Compound; Space group; System; Theory; Energy relative to the unstrained cell [meV/atom]; Mean in-plane stress, positive in tension [GPa]
SiGe3; P-4m2; +2.4% equibiaxial strain in (001); GFN1-xTB (tight binding); 8.948; 2.434